Simulation summary

Crystal; Symmetry; System; Theory; Result
rhombohedral ordered CdS0.5Se0.5; R3m; -; PBE; "cell parameter a 4.287 Å; c lattice constant 21.04 Å; theoretical density 4.996 g/cm³; mean nearest-neighbour (NN) spacing 2.598 Å"
rhombohedral Ag3 Br2 Cl2 Cu1; R-3m; at p = 3 GPa; GFN1-xTB (tight binding); computed minimum direct band gap 1.230 eV